Calculated properties

Calculations on the recoil ejection of H from the surface of α-cristobalite SiO2(101) with 4.9 OCH3 per nm² (primary knock-on atom H in the topmost position, 1 H–C bond to the slab, directed along the normal toward vacuum, 1.63 nm² cell, 0 K) with r2SCAN molecular dynamics (remark: not checked against measurements) yield an outward kinetic energy left to the H once it has escaped (estimated after a recoil of 4.96 eV) of 0.15 eV and an outward kinetic energy left to the H once it has escaped (estimated after a recoil of 6.807 eV) of 2.05 eV.